Computed values

- monoclinic HfO2, rhodium-on-hafnium substitution (RhHf), net spin 1 μB at charge -4 and 0 μB at charge -5: HISS (remark: one charge is never the lowest (negative U); the host also self-traps holes; such values missed their lab check) emission width at 0 K (hole capture at charge -5) 0.43 eV